DFT results

Task: estimate the r2SCAN meta-GGA result for Hf$_3$Zr$_2$In$_2$ (C2/m, #12).
Answer: imaginary part of the interband dielectric function at 0.5 eV 64, imaginary part of the interband dielectric function at 0.75 eV 53, imaginary part of the interband dielectric function at 1 eV 41, imaginary part of the interband dielectric function at 1.25 eV 30, imaginary part of the interband dielectric function at 1.5 eV 27 and imaginary part of the interband dielectric function at 2 eV 22

Q: What does r2SCAN meta-GGA give for YCoGa$_6$ (P4/mmm, #123)?
A: The imaginary part of the interband dielectric function at 0.5 eV is 76, the imaginary part of the interband dielectric function at 0.75 eV is 42, the imaginary part of the interband dielectric function at 1 eV is 26, the imaginary part of the interband dielectric function at 1.25 eV is 20, the imaginary part of the interband dielectric function at 1.5 eV is 25 and the imaginary part of the interband dielectric function at 2 eV is 27.